According to HSE06 with spin-orbit coupling, BiSbAsTe3SI (R3m) has a band gap with spin-orbit coupling in HSE06 of 0.22 eV, a spin splitting at the valence edge in HSE06 of 187 meV, a linear coefficient of the valence edge's spin splitting in HSE06 of 2.72 eV Å, a share of Rashba's pattern in the valence edge's spins in HSE06 of 100 %, a share of the valence edge's spins on one axis in HSE06 of 50 % and an overall share of the valence edge's spins on one axis in HSE06 of 50 %.

According to HSE06 with spin-orbit coupling, Ge2As2Te5 (Cm) has a band gap with spin-orbit coupling in HSE06 of 0.45 eV, a spin splitting at the valence edge in HSE06 of 77 meV, a spin splitting at the conduction edge in HSE06 of 61 meV, a linear coefficient of the conduction edge's spin splitting in HSE06 of 0.82 eV Å, a share of Rashba's pattern in the conduction edge's spins in HSE06 of 77 % and a share of the conduction edge's spins on one axis in HSE06 of 91 %.

According to HSE06 with spin-orbit coupling, PdK2PoSe (Imm2) has a band gap with spin-orbit coupling in HSE06 of 0.38 eV, a spin splitting at the valence edge in HSE06 of 374 meV, a linear coefficient of the valence edge's spin splitting in HSE06 of 1.68 eV Å, a share of Rashba's pattern in the valence edge's spins in HSE06 of 57 %, a share of the valence edge's spins on one axis in HSE06 of 99 % and an overall share of the valence edge's spins on one axis in HSE06 of 99 %.

At the HSE06 with spin-orbit coupling level, BiHg2Sr2Na2K2SbAs2 (Pm) shows a band gap with spin-orbit coupling in HSE06 of 0.12 eV, a spin splitting at the valence edge in HSE06 of 180 meV, a linear coefficient of the valence edge's spin splitting in HSE06 of 3.93 eV Å, a share of Rashba's pattern in the valence edge's spins in HSE06 of 49 %, a share of the valence edge's spins on one axis in HSE06 of 100 % and an overall share of the valence edge's spins on one axis in HSE06 of 65 %.